DFT results

| crystal | symmetry | functional | volume [Å³ per atom] |
|---|---|---|---|
| trigonal Cu3Mn9CN2 | #164 | PET-OMat-S (machine-learned potential) | 11.2 |
| FeW3 | Fm-3m | MACE-MPA-0 (machine-learned potential) | 15.0 |